* Sn3Th (No. 221), constrained to the ThRh3 lattice: DFT-PBEsol (remark: doubtful) electronic density of states near the Fermi level (within about 0.2 eV) 0.621 states/eV per atom, mean Fermi velocity ⟨vF⟩ 6.095 10⁵ m/s
* PtSb (No. 194), constrained to the NiSb lattice: DFT-PBE electronic density of states near the Fermi level (within about 0.2 eV) 0.304 states/eV per atom, mean Fermi velocity ⟨vF⟩ 9.302 10⁵ m/s
* Al4Sr (No. 139), +0.8% biaxial strain parallel to (100): DFT (LDA) electronic density of states near the Fermi level (within about 0.2 eV) 0.265 states/eV per atom, E(ε) − E(0) 0.809 meV atom⁻¹, average in-plane stress (σxx + σyy)/2 (tensile > 0) 0.831 GPa
* C54 TiSi2 (Fddd), +3.6% biaxial strain in the (001) plane, other dimensions held: DFT-PBE electronic density of states near the Fermi level (within about 0.2 eV) 0.372 states/eV per atom, E(ε) − E(0) 34.55 meV atom⁻¹, average in-plane stress (σxx + σyy)/2 (tensile > 0) 9.783 GPa
* Cs2TeBrF6 (No. 225): DFT (LDA) electronic density of states near the Fermi level (within about 0.2 eV) 0.402 states/eV per atom
* CaTiO2Te (P3m1): BLYP electronic density of states near the Fermi level (within about 0.2 eV) 0.234 states/eV per atom
* MgEr (Pm-3m): DFT-PBEsol electronic density of states near the Fermi level (within about 0.2 eV) 3.033 states/eV per atom, mean Fermi velocity ⟨vF⟩ 1.140 10⁵ m/s, spin polarisation of the electronic states near the Fermi level -70.64 %, largest local magnetic moment (spin contribution) 2.403 μ_B
* AgAs3 (No. 221): DFT-PBE (remark: doubtful: the k-mesh, or the interpolation on it, may be too coarse) electronic density of states near the Fermi level (within about 0.2 eV) 0.625 states/eV per atom, mean Fermi velocity ⟨vF⟩ 6.464 10⁵ m/s
* CSi2 (No. 164): revPBE electronic density of states near the Fermi level (within about 0.2 eV) 0.154 states/eV per atom
* Zr2VS3Se3 (No. 156): DFT-PBEsol electronic density of states near the Fermi level (within about 0.2 eV) 0.265 states/eV per atom, spin polarisation of the electronic states near the Fermi level 55.11 %, largest local magnetic moment (spin contribution) 1.162 μ_B
* CoCuAl2 (Fm-3m), on the lattice of RhCuAl2: DFT-PBEsol electronic density of states near the Fermi level (within about 0.2 eV) 0.560 states/eV per atom, mean Fermi velocity ⟨vF⟩ 5.232 10⁵ m/s, largest local magnetic moment (spin contribution) 0.000 μ_B
* alpha-Ta: DFT-r2SCAN electronic density of states near the Fermi level (within about 0.2 eV) 1.256 states/eV per atom, mean Fermi velocity ⟨vF⟩ 6.175 10⁵ m/s